monoclinic TlGaS2; r²SCAN+rVV10; rate of change of the band gap with pressure: -88.3 meV/GPa; calculated band gap volume deformation potential: 3.50 eV; calculated volume deformation potential of the minimum direct band gap: 3.41 eV; modulus of hydrostatic compression: 39.6 GPa
VPtGe [P21/m, No. 11]; r²SCAN; density of states at the Fermi level with spin-orbit coupling: 0.39 per eV per atom
Ca6Si2Sb [Immm, No. 71]; r²SCAN; number of interstitial electrons per formula unit: 1.24
PuVCl6 [C2/m, No. 12]; HSE06; calculated E_gap: 1.7 eV
Zn3V2TeO10 [P21/c, No. 14]; r²SCAN; electron effective mass at 3° from [101]: 3.1 m_e; me* along [10−1]: 5.2 m_e
ScTaNb2C4 [P2/m, No. 10]; r²SCAN; E_form: -0.8 eV per atom
BaTm2ZnO5 [Pnma, No. 62]; r²SCAN; mh* (∥ b): 0.58 m_e; hole effective mass along the a axis: 1.0 m_e; hole effective mass along c: 12 m_e
RuRh2Pd [R-3m, No. 166]; r²SCAN; volume-normalized absorption cross section of a small nanosphere in water (400–700 nm): 6.9 μm²/μm³; volume-normalized absorption cross section of a small nanosphere in water (700–1350 nm): 1.3 μm²/μm³
Nb2Pt3S8 [Pbam]; r²SCAN; bulk/shear modulus ratio: 1.33; speed of sound (longitudinal): 3.27 km/s; S-wave velocity VS: 2.00 km/s; average sound speed v_avg: 2.21 km/s; Debye temperature TD: 240 K; amorphous limit of the lattice thermal conductivity: 0.54 W m⁻¹ K⁻¹
Y5Si3H [P63/mcm, No. 193]; r²SCAN; bulk modulus: 81 GPa
Cs2ThBr2Cl4 [C2/m, No. 12]; HSE06; calculated smallest direct gap: 5.81 eV; bandgap calculated with spin–orbit coupling (SOC): 5.71 eV; calculated SOC-corrected minimum direct gap: 5.71 eV
BaBi2S4 [P-6, No. 174]; r²SCAN+rVV10; E_form: -1.1 eV per atom